RPBE//rev-vdW-DF2 predicts that adsorbed CHF3 on Rh(111) (remark: the same calculation in rev-vdW-DF2 missed its lab check) has an adsorption energy E_ads (negative = bound) of 0.10 eV and a formation energy E_f with respect to gaseous HF, CH4 and H2 of 2.47 eV.

PBEsol predicts that Co at the coincidence interface of Cu(111) with cubic (3C) SiC(111) terminated by Si (area per solute 0.72 nm², supercell with 13:9 surface cells, rotation angle 13.9°, in-plane strains in SiC of -1.4% and -1.4%) (remark: the same calculation in r2SCAN missed its lab check; an idealized interface, with no sites tried inside the SiC; the conductor would break within itself first; includes a transfer of charge that parted faces wouldn't have) has a ΔW_sep per solute atom (Rice-Wang), solute on the SiC fracture surface, negative for embrittlement of 0.12 eV.

harmonic transition-state theory on r2SCAN+rVV10//rev-vdW-DF2 gives the conversion of adsorbed N2H4 and adsorbed chlorine into adsorbed NH2NH and adsorbed HCl on Mo(110) (remark: the same calculation in rev-vdW-DF2 missed its lab check on barriers; only an estimate, as no saddle converged) a log10 of the forward rate constant in s⁻¹ at 200 °C, per site at unit coverages of -7.7, a log10 of the forward rate constant in s⁻¹ at 300 °C, per site at unit coverages of -3.9, a log10 of the forward rate constant in s⁻¹ at 400 °C, per site at unit coverages of -1.1 and a log10 of the backward rate constant in site⁻¹ s⁻¹ at 300 °C and unit coverages of 5.6.

B2GP-PLYP-D3(BJ)//ωB97X-D3(BJ) predicts that the electron-attachment-induced cleavage of vapor-phase CF2BrI into neutral CFBrI and the atomic fluorine anion (remark: not checked against measurements) has a thermochemical onset at 0 K of 1.32 eV.

r2SCAN+rVV10 predicts that a gain peak (mostly the symmetric C-H stretch of CH3 bonded to N) in the infrared difference spectrum (after less before, reacting groups only, field normal to the surface, 20 cm-1 line width) of the step Si-H* + Hf(NMe2)4 → Si-Hf(NMe2)3* + HNMe2 on H-passivated Si0.5Ge0.5(100)-2×1 surface with one H atom per dimer atom (cell covering 1.2 square nanometres) (remark: not checked against measurements; this method's intensities are noisy on Si and Ge, and weak ones by twofold or more; one random arrangement of the alloy; the product may have lower forms) has an IR intensity increase ΔI per cell, as one line of the same peak height of 58 km/mol.

r2SCAN gives an O atom (bonded to 2 In and 1 Zn; 3.13 Å from the defect) at an O vacancy holding one H (charge -1; as H on metal; the missing O was bonded to 2 In and 1 Zn; nearest metals In at 1.6 Å, In at 1.8 Å, Zn at 2.2 Å, Zn at 2.6 Å and In at 3.4 Å) in low-density amorphous InGaZnO4 (5.24 g/cm³) (remark: such values missed their lab check; a learned potential made the glass; metals trap two of the electrons, and in HSE06 such forms are almost never as stable as charge +1) an oxygen-17 quadrupolar coupling C_Q of 5.58 MHz and an asymmetry parameter of the nuclear quadrupole interaction of 0.69.

PBE0-D3(BJ) on r2SCAN+rVV10 geometries predicts that one Kr atom in borophosphosilicate glass with three B and two P to 14 Si (modelled as Si28B6P4O75) (at one cell's bottleneck, in a ring of 5 Si, 2 P and 7 O atoms, centred 0.89 Å from the nearest atom of the undisturbed glass, closest contact Kr to O 2.79 Å) (remark: not checked against measurements; the glass is a bond-switching model; bonds of the glass change; counted from a lower form of the glass) has an overall permeation barrier along the optimal minimum-energy path (MEP) through the glass, referenced to the isolated gas species of 1.19 eV and a bottleneck energy of the easiest diffusion path through the glass, relative to the most stable site of 1.38 eV.

ωB97M-V/C-PCM//B3LYP-D4 predicts that the aqueous reaction CH6O6Si4 (SMILES C[Si]12O[SiH]3O[SiH](O[SiH](O3)O1)O2) + H2O → CH8O7Si4 (SMILES C[Si]1(O)O[SiH]2O[SiH](O)O[SiH](O2)O1) (purely implicit solvation in pure water, undissociated molecules at 1 M) (remark: checked against only a few measurements) has a ΔrG(25 °C) of -39.2 kJ mol⁻¹.